A surface Ni atom (bonded to 4 Si, and to C of the adsorbate; 0.1 Å above the adsorbate-free surface's top heavy atom) beside reacted hexafluorobutadiene (split into C4F5 (on Ni and Si) and F (on Si)) on pristine NiSi(010) in the Pnma setting with b as the smallest lattice parameter (adsorbate coverage of 0.89 per nm²) was studied in RPBE ΔSCF on r2SCAN+rVV10 geometries (remark: its lab check passed, but had no case like this; the thin slab distorts; the surface is metastable, as it has a lower form; other products may be lower), where its core-level Ni 2p3/2 binding-energy shift (relative to the substrate's own line) equals -0.46 eV.